## AuAg$_2$InSn (space group Fmm2)
DFT (r2SCAN) results
mean distance from Sn to its 10 nearest neighbours: 3.219 Å